We ran HSE06 on Bi2 In1 O8 Tl1 (C2/m) and found that its m_e* is 0.34 m_0.
When LiTlHfF6 (P312) is calculated with PET-OMat-S (machine-learned potential), the atomic volume is 17.8 Å3/atom.
We ran vdW-DF3-opt1 on Cu3 O4 Zn1 (Pm-3m) and found that its density of states N(E) averaged over approximately E_F ± 0.4 eV is 0.539 states/eV per atom.
When Mg1 O6 P2 (P-31m) is calculated with HSE12s, the theoretical energy band gap is 8.82 eV.
When Ba1 Cu2 (Fd-3m) is calculated with PBEsol, the bulk modulus K is 53 GPa.
We ran sX-LDA on Au2 Si1 (Cmc2_1) (remark: doubtful: it includes the strain energy of another functional's geometry) and found that its energy per atom referenced to the Fm-3m structure is -28.32 meV per atom.
When Bi2 Cd1 K2 Sn1 (P3m1) is calculated with HSE06, the polycrystalline shear modulus in the Voigt-Reuss-Hill approximation is 4.30 GPa, the polycrystalline Young's modulus (Hill) is 11.95 GPa, the c11 is 39.19 GPa, the c12 is 18.01 GPa, the c13 is 7.56 GPa and the c33 is 24.44 GPa.
We ran PBEsol on Zn2AlBiO6 (R3) (-3% biaxial strain in the (11-20) plane, other dimensions held) and found that its lowest q = 0 optical phonon frequency ν_opt (minus sign if imaginary) is 136.0 cm⁻¹.
When SrTaP2O8 (C2/m) is calculated with PBEsol, the density of states N(E) averaged over approximately E_F ± 0.4 eV is 0.421 states/eV per atom, the polycrystalline shear modulus in the Voigt-Reuss-Hill approximation is 35.63 GPa, the polycrystalline Young's modulus (Hill) is 91.12 GPa, the Poisson's ratio ν_H in the Hill approximation is 0.279, the polycrystalline longitudinal sound velocity is 4.973 km/s and the S-wave velocity of the polycrystalline material is 2.755 km/s.
We ran HSE06 on Ba2AgSbO6 (I4/m) and found that its m_e* is 4.06 m_0.
We ran PET-OMAD-S+D3(BJ) (machine-learned potential) on Br1 I1 Pb1 (R-3m) ((0001) in-plane biaxial strain of +2%, no out-of-plane cell relaxation) (remark: without LO-TO splitting) and found that its highest Γ-point phonon frequency is 127 cm⁻¹.
We ran r2SCAN on Hf2 La2 O7 (C2/m) and found that its atomic volume is 18.1 Å3/atom.